Computed values

[RPBE//rev-vdW-DF2] adsorbed HCl on Mo(321) with preadsorbed Cl at 9.0 atoms/nm², 1.11 nm² cell (remark: the same calculation in rev-vdW-DF2 missed its lab check on clean surfaces): adsorption energy (negative values indicate binding) = 0.06 eV
[rev-vdW-DF2//r2SCAN+rVV10] MoCl5 adsorbed on bare anatase TiO2(101), coverage 0.86 per nm², intact (remark: not checked against measurements): E_ads (negative for stable adsorption) = -1.67 eV
[RPBE//rev-vdW-DF2] Cl* on Ru(0001) (remark: the same calculation in rev-vdW-DF2 missed its lab check): adsorption energy (negative values indicate binding) = -3.39 eV, ΔEf [HCl(g)/H2(g) reference] = -1.19 eV
[r2SCAN+rVV10//rev-vdW-DF2] C2H4 on Si-terminated tetragonal WSi2(112) (remark: the same calculation in rev-vdW-DF2 missed its lab check): adsorption energy (negative values indicate binding) = -1.61 eV, ΔEf [CH4(g)/H2(g) reference] = 1.00 eV